Calculated properties

## Fe2NiP [I-4]
DFT (r2SCAN) results
net magnetic moment: 1.20 μB/atom

## Sr2Mn2SnO8 [#12], (110)-oriented surface, d_slab = 15.5 Å
r2SCAN+rVV10 results
net magnetic moment: 0.46 μB/atom

## Fe4PtNi3 [R3m], (11-20) surface, 5.1 Å film
DFT (PBEsol) results
remark: doubtful: the cells may differ in a second way, such as a distortion that only some of them made, so their differences needn't come from the stated change
net magnetic moment: 1.69 μB/atom

## IrCo4Ni3 [#156], (11-20)-oriented surface, d_slab = 6.3 Å
DFT (PBEsol) results
net magnetic moment: 1.12 μB/atom

## Co5Pd [#164], (11-20)-oriented surface, d_slab = 7.6 Å
DFT (r2SCAN) results
net magnetic moment: 1.61 μB/atom

## Co8Al [#139], (101)-oriented surface, d_slab = 9.4 Å
r2SCAN+rVV10 results
net magnetic moment: 1.59 μB/atom

## Ni2PtF8, film with its surfaces parallel to the (001) planes, thickness ≈ 8 Å, indices referred to the ordered cell, Cl substituted for the outermost F
hybrid DFT (HSE06) results
net magnetic moment: 0.36 μB/atom

## Mn2TiS4 [#8], (010)-oriented surface, d_slab = 6.4 Å
DFT (LDA) results
net magnetic moment: 0.77 μB/atom

## TiCu2 [#194], (10-10)-oriented surface, d_slab = 4.2 Å
HSE12 results
net magnetic moment: 0.43 μB/atom

## FePt2Ni [I-4m2]
HISS results
net magnetic moment: 1.31 μB/atom

## MnBr2 (manganous bromide) [#186], free-standing 2D crystal, 2L
hybrid DFT (HSE06) results
net magnetic moment: 1.67 μB/atom

## MgNiN [#123]
sX-LDA results
remark: doubtful
net magnetic moment: 0.35 μB/atom